a free-standing (011) film of 8 cation layers cut from polar orthorhombic (Pca21) ZrO2, polar axis c, with 5 H2O taken up on each face per 38 Å² cell
functional: PBEsol on r2SCAN+rVV10 geometries
remark: the same calculation in r2SCAN+rVV10 missed its lab check; includes the effect of the field from its faces' net charge; the bare film is only metastable
average adsorption energy E_ads per H2O molecule, referenced to the clean slab (negative if favourable): -1.101 eV